Formula, Space group, Case, Theory, Remark, Result
GaCuPdIr, "F4̄3m, #216", biaxially strained by -1% in the (001) plane, DFT-PBEsol, -, wavenumber of the lowest-lying optical phonon at the Brillouin zone centre (negative if imaginary) 141.0 1/cm
Na₂CsRbSeS, "Imm2, #44", -, r²SCAN+SOC, -, average electron effective mass 0.28 m_e
NbPd6Ga, P4/mmm, -, DFT-PBEsol, -, "elastic tensor component C33 285.4 GPa; elastic tensor component C44 107.1 GPa; polycrystalline Poisson's ratio ν (Hill average) 0.308; polycrystalline longitudinal elastic wave velocity vl 5.350 km/s; speed of sound (shear waves, polycrystal) 2.816 km/s; ΘD (elastic) 382.9 K"
Ba2CN2Br2, C2/m, -, DFT-r2SCAN, without LO-TO splitting, top zone-centre optical mode 2002 1/cm